Calculations on GaN (wurtzite), Li content 4.17% and Si content 8.33% of cation sites (zero pressure, one Ga42Si4Li2N48 SQS, single-domain state) with DFT-HSE06 (remark: the same calculation in r2SCAN+rVV10 missed its lab check) yield a d33 of 2.6 pm/V, a d31 of -1.3 pm/V, a d15 of -2.8 pm/V and a clamped-film piezoelectric coefficient d33,f along c of 2.01 pm/V.
Calculations on wurtzite GaN with Mg on 4.17% of the cation sites and Sn on 4.17% of the cation sites (stress-free, one quasi-random Ga44Mg2Sn2N48 cell, single domain) with DFT-PBEsol (remark: the same calculation in r2SCAN+rVV10 missed its lab check) yield a d33 of 3.1 pm/V, a d31 of -1.6 pm/V, a d15 of -3.6 pm/V and a clamped-film piezoelectric coefficient d33,f along c of 2.29 pm/V.
Calculations on polar orthorhombic (Pca21) HfO2 with La on 6.25% of the cation sites and Nb on 6.25% of the cation sites (stress-free, one quasi-random Hf28La2Nb2O64 cell, single domain, axis 1 the long one and 3 along the polarization as counted from fluorite) with DFT (LDA) (remark: not checked against measurements) yield a d33 of -3.3 pm/V, a d31 of -2.1 pm/V, a d32 of -1.4 pm/V, a d15 of -1.9 pm/V, a d24 of 8.6 pm/V and a clamped-film piezoelectric coefficient d33,f along c of -4.53 pm/V.
With DFT (LDA), we obtain for wurtzite AlN with Ga on 12.5% of the cation sites and Lu on 12.5% of the cation sites (stress-free, one quasi-random Al36Ga6Lu6N48 cell, single domain) (remark: the same calculation in r2SCAN+rVV10 missed its lab check) a d33 of 8.6 pm/V, a d31 of -3.6 pm/V, a d15 of -3.7 pm/V and a clamped-film piezoelectric coefficient d33,f along c of 5.64 pm/V.
Calculations on wurtzite AlN alloyed with Gd at 4.17% of the cation sites (zero pressure, one Al46Gd2N48 SQS, single-domain state) with r²SCAN+rVV10 (remark: this method missed its lab check) yield a d33 of 5.8 pm/V, a d31 of -2.4 pm/V, a d15 of -3.1 pm/V and a clamped-film piezoelectric coefficient d33,f along c of 4.30 pm/V.
With r²SCAN+rVV10, we obtain for wurtzite GaN with Mg on 25% of the cation sites and Sn on 25% of the cation sites (stress-free, one quasi-random Ga24Mg12Sn12N48 cell, single domain) (remark: this method missed its lab check) a d33 of 6.1 pm/V, a d31 of -2.8 pm/V, a d15 of -4.9 pm/V and a clamped-film piezoelectric coefficient d33,f along c of 4.28 pm/V.
Calculations on w-GaN:Sc with Sc at 25% of cation sites, filling adjacent (0001) cation layers successively (Ga36Sc12N48 periodic cell, no epitaxial constraint, relaxed lattice, free of domain walls) with DFT-r2SCAN (remark: the same calculation in r2SCAN+rVV10 missed its lab check) yield a d33 of 3.4 pm/V, a d31 of -1.6 pm/V, a d15 of -7.1 pm/V and a clamped-film piezoelectric coefficient d33,f along c of 2.35 pm/V.
With DFT-r2SCAN, we obtain for wurtzite AlN with In on 25% of the cation sites, with the dopants confined to every second basal plane (stress-free, Al36In12N48 cell, single domain) (remark: the same calculation in r2SCAN+rVV10 missed its lab check) a d33 of 4.4 pm/V, a d31 of -2.1 pm/V, a d15 of -4.0 pm/V and a clamped-film piezoelectric coefficient d33,f along c of 3.19 pm/V.
With DFT-HSE06, we obtain for wurtzite Al0.67Sc0.33N with Y on 8.33% of the cation sites (stress-free, one quasi-random Al28Sc16Y4N48 cell, single domain) (remark: the same calculation in r2SCAN+rVV10 missed its lab check) a d33 of 27.5 pm/V, a d31 of -10.2 pm/V, a d15 of -2.7 pm/V and a clamped-film piezoelectric coefficient d33,f along c of 13.58 pm/V.
Calculations on wurtzite Ga0.75Sc0.25N alloyed with In at 16.7% of the cation sites (zero pressure, one Ga28Sc12In8N48 SQS, single-domain state) with DFT-HSE06 (remark: the same calculation in r2SCAN+rVV10 missed its lab check) yield a d33 of 8.9 pm/V, a d31 of -3.7 pm/V, a d15 of -3.6 pm/V and a clamped-film piezoelectric coefficient d33,f along c of 5.57 pm/V.
Calculations on polar orthorhombic (Pca21) Hf0.5Zr0.5O2 with In on 12.5% of the cation sites and Ta on 12.5% of the cation sites (stress-free, one quasi-random Hf12Zr12In4Ta4O64 cell, single domain, axis 1 the long one and 3 along the polarization as counted from fluorite) with DFT-r2SCAN (remark: not checked against measurements) yield a d33 of -2.2 pm/V, a d31 of -8.5 pm/V, a d32 of -1.4 pm/V, a d15 of -5.7 pm/V, a d24 of 6.9 pm/V and a clamped-film piezoelectric coefficient d33,f along c of -4.47 pm/V.
With DFT-HSE06, we obtain for GaN (wurtzite), Li content 2.08% and Hf content 4.17% of cation sites (zero pressure, one Ga45Hf2LiN48 SQS, single-domain state) (remark: the same calculation in r2SCAN+rVV10 missed its lab check) a d33 of 3.4 pm/V, a d31 of -1.6 pm/V, a d15 of -3.0 pm/V and a clamped-film piezoelectric coefficient d33,f along c of 2.50 pm/V.
With DFT-PBEsol, we obtain for the polar Pca2₁ phase of HfO2 with 12.5 cat.% Lu and 12.5 cat.% Ta (fully relaxed (zero stress), one Hf24Lu4Ta4O64 SQS realization, single ferroelectric domain, Voigt axes 1 ∥ long lattice vector and 3 ∥ P counted from fluorite) (remark: not checked against measurements) a d33 of -2.0 pm/V, a d31 of -3.3 pm/V, a d32 of -1.7 pm/V, a d15 of -2.9 pm/V, a d24 of 8.2 pm/V and a clamped-film piezoelectric coefficient d33,f along c of -3.61 pm/V.
Calculations on wurtzite BeO alloyed with Mg at 50% of the cation sites (zero pressure, one Be24Mg24O48 SQS, single-domain state) with DFT-r2SCAN (remark: not checked against measurements) yield a d33 of 23.5 pm/V, a d31 of -9.4 pm/V, a d15 of -2.2 pm/V and a clamped-film piezoelectric coefficient d33,f along c of 11.97 pm/V.
Calculations on polar orthorhombic (Pca21) ZrO2 with In on 6.25% of the cation sites and Nb on 6.25% of the cation sites (stress-free, one quasi-random Zr28In2Nb2O64 cell, single domain, axis 1 the long one and 3 along the polarization as counted from fluorite) with DFT-PBEsol (remark: not checked against measurements) yield a d33 of -2.4 pm/V, a d31 of -4.1 pm/V, a d32 of -2.7 pm/V, a d15 of -3.7 pm/V, a d24 of 10.0 pm/V and a clamped-film piezoelectric coefficient d33,f along c of -4.54 pm/V.
Calculations on wurtzite Al0.75Sc0.25N in which Zn replaces 4.17% of the cations and O replaces 4.17% of the anions (zero pressure, one Al34Sc12Zn2N46O2 SQS, single-domain state) with DFT-PBEsol (remark: the same calculation in r2SCAN+rVV10 missed its lab check) yield a d33 of 18.1 pm/V, a d31 of -6.8 pm/V, a d15 of -3.1 pm/V and a clamped-film piezoelectric coefficient d33,f along c of 10.51 pm/V.
With DFT-HSE06, we obtain for wurtzite GaN alloyed with Dy at 4.17% of the cation sites (zero pressure, one Ga46Dy2N48 SQS, single-domain state) (remark: the same calculation in r2SCAN+rVV10 missed its lab check) a d33 of 3.3 pm/V, a d31 of -1.6 pm/V, a d15 of -3.3 pm/V and a clamped-film piezoelectric coefficient d33,f along c of 2.37 pm/V.
With DFT (LDA), we obtain for wurtzite ZnO with Ca on 33.3% of the cation sites (stress-free, one quasi-random Zn32Ca16O48 cell, single domain) (remark: the same calculation in r2SCAN+rVV10 missed its lab check) a d33 of 49.2 pm/V, a d31 of -20.4 pm/V, a d15 of -12.5 pm/V and a clamped-film piezoelectric coefficient d33,f along c of 15.00 pm/V.
With DFT-r2SCAN, we obtain for Pca2₁ HfO2 with 3.12% Si on the cation sites (fully relaxed (zero stress), one Hf31SiO64 SQS realization, single ferroelectric domain, Voigt axes 1 ∥ long lattice vector and 3 ∥ P counted from fluorite) (remark: not checked against measurements) a d33 of -1.9 pm/V, a d31 of -6.0 pm/V, a d32 of -1.4 pm/V, a d15 of -7.0 pm/V, a d24 of 10.4 pm/V and a clamped-film piezoelectric coefficient d33,f along c of -3.67 pm/V.
Calculations on Ge-doped o-ZrO2 (Pca2₁) at 12.5% of the cation sites, with the dopants layered in successive adjacent cation planes perpendicular to a (0 GPa, relaxed Zr28Ge4O64 supercell, single domain, 1-axis on the long axis, 3-axis on the polarization vector as defined from cubic fluorite) with r²SCAN+rVV10 (remark: not checked against measurements) yield a d33 of -2.4 pm/V, a d31 of -2.5 pm/V, a d32 of -3.1 pm/V, a d15 of -2.6 pm/V, a d24 of 9.4 pm/V and a clamped-film piezoelectric coefficient d33,f along c of -4.17 pm/V.
Calculations on wurtzite GaN alloyed with Er at 41.7% of the cation sites (zero pressure, one Ga28Er20N48 SQS, single-domain state) with DFT (LDA) (remark: the same calculation in r2SCAN+rVV10 missed its lab check) yield a d33 of 23.0 pm/V, a d31 of -9.7 pm/V, a d15 of -5.5 pm/V and a clamped-film piezoelectric coefficient d33,f along c of 10.36 pm/V.
With DFT-r2SCAN, we obtain for polar orthorhombic (Pca21) Hf0.5Zr0.5O2 with Sn on 12.5% of the cation sites (stress-free, one quasi-random Hf14Zr14Sn4O64 cell, single domain, axis 1 the long one and 3 along the polarization as counted from fluorite) (remark: not checked against measurements) a d33 of -4.2 pm/V, a d31 of -13.6 pm/V, a d32 of -1.3 pm/V, a d15 of -7.6 pm/V, a d24 of 4.9 pm/V and a clamped-film piezoelectric coefficient d33,f along c of -6.29 pm/V.
With DFT (LDA), we obtain for Pca2₁ ZrO2 with 3.12% Sn on the cation sites (fully relaxed (zero stress), one Zr31SnO64 SQS realization, single ferroelectric domain, Voigt axes 1 ∥ long lattice vector and 3 ∥ P counted from fluorite) (remark: not checked against measurements) a d33 of -3.6 pm/V, a d31 of -1.3 pm/V, a d32 of -2.8 pm/V, a d15 of -2.4 pm/V, a d24 of 8.4 pm/V and a clamped-film piezoelectric coefficient d33,f along c of -5.03 pm/V.
Calculations on the polar Pca2₁ phase of HfO2 with 12.5 cat.% La and 6.25 cat.% W (fully relaxed (zero stress), one Hf26La4W2O64 SQS realization, single ferroelectric domain, Voigt axes 1 ∥ long lattice vector and 3 ∥ P counted from fluorite) with DFT-r2SCAN (remark: not checked against measurements) yield a d33 of -4.2 pm/V, a d31 of -12.7 pm/V, a d32 of 1.6 pm/V, a d15 of -7.7 pm/V, a d24 of 3.0 pm/V and a clamped-film piezoelectric coefficient d33,f along c of -5.96 pm/V.
Calculations on wurtzite ZnO alloyed with Be at 16.7% of the cation sites (zero pressure, one Zn40Be8O48 SQS, single-domain state) with r²SCAN+rVV10 (remark: this method missed its lab check) yield a d33 of 9.5 pm/V, a d31 of -4.8 pm/V, a d15 of -10.4 pm/V and a clamped-film piezoelectric coefficient d33,f along c of 4.95 pm/V.
With DFT (LDA), we obtain for wurtzite Ga0.75Sc0.25N alloyed with Lu at 2.08% of the cation sites (zero pressure, one Ga35Sc12LuN48 SQS, single-domain state) (remark: the same calculation in r2SCAN+rVV10 missed its lab check) a d33 of 10.4 pm/V, a d31 of -4.2 pm/V, a d15 of -3.8 pm/V and a clamped-film piezoelectric coefficient d33,f along c of 6.32 pm/V.
With DFT-HSE06, we obtain for polar orthorhombic (Pca21) ZrO2 with Yb on 12.5% of the cation sites and compensating vacancies on 3.12% of the O sites (fully relaxed (zero stress), one Zr28Yb4O62 SQS realization, single ferroelectric domain, Voigt axes 1 ∥ long lattice vector and 3 ∥ P counted from fluorite) (remark: not checked against measurements; the polar phase is strongly distorted; uncertain, as one strain is very soft; functionals disagree widely) a d33 of 0.4 pm/V.
Calculations on ZnO (wurtzite), Li content 25% and Al content 25% of cation sites (zero pressure, one Zn24Li12Al12O48 SQS, single-domain state) with r²SCAN+rVV10 (remark: this method missed its lab check) yield a d33 of 12.9 pm/V, a d31 of -6.0 pm/V, a d15 of -11.9 pm/V and a clamped-film piezoelectric coefficient d33,f along c of 7.47 pm/V.
With DFT-PBEsol, we obtain for polar orthorhombic (Pca21) Hf0.5Zr0.5O2 with Ca on 6.25% of the cation sites and W on 6.25% of the cation sites (stress-free, one quasi-random Hf14Zr14Ca2W2O64 cell, single domain, axis 1 the long one and 3 along the polarization as counted from fluorite) (remark: not checked against measurements) a d33 of -2.4 pm/V, a d31 of -3.9 pm/V, a d32 of -2.1 pm/V, a d15 of -3.2 pm/V, a d24 of 9.0 pm/V and a clamped-film piezoelectric coefficient d33,f along c of -4.28 pm/V.
With DFT-HSE06, we obtain for polar orthorhombic (Pca21) HfO2 with La on 3.12% of the cation sites and F on 1.56% of the anion sites (stress-free, one quasi-random Hf31LaO63F cell, single domain, axis 1 the long one and 3 along the polarization as counted from fluorite) (remark: not checked against measurements) a d33 of -1.8 pm/V, a d31 of -4.1 pm/V, a d32 of -1.3 pm/V, a d15 of -3.4 pm/V, a d24 of 5.6 pm/V and a clamped-film piezoelectric coefficient d33,f along c of -3.34 pm/V.
Calculations on Zr-doped o-HfO2 (Pca2₁) at 25% of the cation sites, with the dopants layered in successive adjacent cation planes perpendicular to a (0 GPa, relaxed Hf24Zr8O64 supercell, single domain, 1-axis on the long axis, 3-axis on the polarization vector as defined from cubic fluorite) with DFT-r2SCAN (remark: not checked against measurements) yield a d33 of -1.7 pm/V, a d31 of -3.6 pm/V, a d32 of -2.0 pm/V, a d15 of -3.2 pm/V, a d24 of 6.9 pm/V and a clamped-film piezoelectric coefficient d33,f along c of -3.30 pm/V.
Calculations on wurtzite Al0.67Sc0.33N with Mg on 4.17% of the cation sites and Si on 4.17% of the cation sites (stress-free, one quasi-random Al28Sc16Si2Mg2N48 cell, single domain) with DFT-PBEsol (remark: the same calculation in r2SCAN+rVV10 missed its lab check) yield a d33 of 30.0 pm/V, a d31 of -10.8 pm/V, a d15 of -2.8 pm/V and a clamped-film piezoelectric coefficient d33,f along c of 14.46 pm/V.